DFT results

Calculations on the decomposition of surface-bound CH2CHO to surface-bound CH2CO and hydrogen adatom on Ru(0001) with non-spin-polarized r2SCAN+rVV10//rev-vdW-DF2 in VASP (remark: the same calculation in rev-vdW-DF2 missed its lab check; these minima needn't be the lowest) yield an E_a,fwd (from the adjacent pre-TS minimum) of 0.160 eV and a reverse barrier from the local minimum just after the transition state of 0.560 eV.
With non-spin-polarized r2SCAN+rVV10//rev-vdW-DF2 in VASP, we obtain for the reaction CHCHCHC* → CCHCHC* + H* on IrAl(110) (remark: the same calculation in rev-vdW-DF2 missed its lab check; these minima needn't be the lowest) an E_a,fwd (from the adjacent pre-TS minimum) of 0.273 eV and a reverse barrier from the local minimum just after the transition state of 0.464 eV.
Calculations on splitting of SiHOH* into co-products OH* and SiH* on the (110) face of molybdenum with non-spin-polarized r2SCAN+rVV10//rev-vdW-DF2 (remark: the same calculation in rev-vdW-DF2 missed its lab check; these minima needn't be the lowest) yield an E_a,fwd (from the adjacent pre-TS minimum) of 0.260 eV and a reverse barrier from the local minimum just after the transition state of 0.897 eV.
With non-spin-polarized r2SCAN+rVV10//rev-vdW-DF2, we obtain for the reaction Mo(N(CH3)2)* → Mo(CH3NCH2)* + H* on hexagonal MoSi2(10-11) (remark: the same calculation in rev-vdW-DF2 missed its lab check; these minima needn't be the lowest) an E_a,fwd (from the adjacent pre-TS minimum) of 0.599 eV and a reverse barrier from the local minimum just after the transition state of 0.254 eV.
With non-spin-polarized r2SCAN+rVV10//rev-vdW-DF2, we obtain for the reaction Mo(C6H6)* → Mo(cyclo[CCHCHCHCHCH])* + H* on β-Mo2N(001) (remark: the same calculation in rev-vdW-DF2 missed its lab check; these minima needn't be the lowest) an E_a,fwd (from the adjacent pre-TS minimum) of 0.787 eV and a reverse barrier from the local minimum just after the transition state of 0.721 eV.